Calculated properties

Calculations on a Ga atom (neighbours O at 1.82, 1.84 and 1.84 Å; H at 1.62 Å; nearest metal Zn at 2.71 Å; 1.62 Å from the defect) at an O vacancy holding one H (charge 0; as H on metal; the missing O was bonded to 1 In, 1 Ga and 1 Zn; nearest metals In at 1.8 Å, Zn at 2.0 Å, Ga at 2.3 Å, In at 3.7 Å and Zn at 4.1 Å) in amorphous InGaZnO4 of low density (4.75 g/cm³) with HSE06 on r²SCAN geometries (remark: a learned potential made the glass; this form is never the stable one in HSE06) yield an atomic s spin population ρ$_{s}$ in the PAW sphere of 0.032 electrons, a p-orbital spin population in the atom's PAW sphere of 0.051 electrons and a d contribution to the atomic spin moment inside the PAW sphere of 0.007 electrons.